Calculated properties

crystal, space group, system, method, remark, surface energy [J/m²]
(11-20)-oriented Ta2WN3 surface, "P-6m2, no. 187", 4.4 Å slab, r2SCAN+SOC, doubtful: it includes the strain energy of another functional's geometry, 2.95
La5In3, I4/mcm, "(100) surface, 12.7 Å film", HISS, doubtful: it includes the strain energy of another functional's geometry, 1.03
(001)-oriented Sc2Ni6Si surface, "C2/m, no. 12", 10.7 Å slab, BEEF-vdW, doubtful: it includes the strain energy of another functional's geometry, 1.53
(010)-oriented Ba2SrReO6 surface, "C2/m, no. 12", 8.9 Å slab, HSE03, doubtful: it includes the strain energy of another functional's geometry, 0.82
(010)-oriented Ba2SiO2S2 surface, "P21/m, no. 11", 15.1 Å slab, GGA-PBEsol, -, 0.49
Ni3In, P63/mmc, "(10-10) surface, 13.7 Å film", BEEF-vdW, doubtful: it includes the strain energy of another functional's geometry, 1.23
(001)-oriented InAlSe2 surface, "C2/c, no. 15", 17.2 Å slab, PET-OMat-S (machine-learned potential), -, 0.34
TiV2C2, Immm, "(010) surface, 4.0 Å film", LDA, doubtful: it includes the strain energy of another functional's geometry, 2.84
Rh8Pd, I4/mmm, "(110) surface, 11.4 Å film", r²SCAN, -, 2.70
(010)-oriented CdGePAs surface, "Cc, no. 9", 8.2 Å slab, r²SCAN, -, 0.65
(010)-oriented Mo2Co3Si4 surface, "Imm2, no. 44", 17.3 Å slab, SevenNet-l3i5 (machine-learned potential), -, 2.07
(010)-oriented double perovskite Ca2AlTaO6 surface, -, 10.8 Å slab, SevenNet-l3i5 (machine-learned potential), -, 1.32
(010)-oriented Sc5GaN6 surface, "C2/m, no. 12", 4.7 Å slab, LDA, doubtful: it includes the strain energy of another functional's geometry, 3.35
(110)-oriented Pt5Cu surface, "C2/m, no. 12", 8.0 Å slab, SevenNet-l3i5 (machine-learned potential), -, 1.46
(110)-oriented MgWRh2 surface, "P4/mmm, no. 123", 4.0 Å slab, MS-PBEl, doubtful: it includes the strain energy of another functional's geometry, 2.33
(11-20)-oriented Zn3S2Te surface, "P3m1, no. 156", 5.9 Å slab, optB88-vdW, doubtful: it includes the strain energy of another functional's geometry, 0.51